Simulation summary

Formula & Space group & Functional & Remark & Result \\
\hline
trigonal MgCdInAsSe$_{2}$ & P3m1 & DFT (r2SCAN) & - & decomposition energy (negative if stable) 19 meV/atom \\
orthorhombic Zn$_{2}$AsN$_{3}$ & Cmc2$_{1}$ & r2SCAN+rVV10 & - & decomposition energy (negative if stable) -41 meV/atom \\
rhombohedral HgWS$_{2}$ & R3m & r2SCAN+rVV10 & with spin-orbit coupling & decomposition energy (negative if stable) 40 meV/atom \\
rhombohedral HfAs$_{2}$S$_{2}$ & R-3m & r2SCAN+rVV10 & - & decomposition energy (negative if stable) 7 meV/atom \\
ScIr3B & Pm-3m & r2SCAN+rVV10 & - & decomposition energy (negative if stable) 98 meV/atom \\
chalcopyrite BeSnN$_{2}$ & - & r2SCAN+rVV10 & with spin-orbit coupling & decomposition energy (negative if stable) 43 meV/atom \\
monoclinic AgCu$_{2}$Sc$_{3}$Se$_{6}$ & C2/m & DFT (r2SCAN) & - & decomposition energy (negative if stable) 15 meV/atom \\
cubic ScMgRhSn & F-43m & DFT (r2SCAN) & - & decomposition energy (negative if stable) 91 meV/atom \\
orthorhombic Na$_{3}$TlPd$_{10}$Se$_{12}$ & Amm2 & hybrid DFT (HSE06) & - & decomposition energy (negative if stable) 20 meV/atom \\
AuAlTe2 & I-42d & r2SCAN+rVV10 & with spin-orbit coupling & decomposition energy (negative if stable) 53 meV/atom \\
orthorhombic ordered Mg$_{0.5}$Zn$_{0.5}$TiAl$_{2}$ & Pmmm & DFT (r2SCAN) & - & decomposition energy (negative if stable) 36 meV/atom; density of states at the Fermi energy 0.32 per eV per atom \\
Be2PH & Cmcm & r2SCAN+rVV10 & - & decomposition energy (negative if stable) 37 meV/atom \\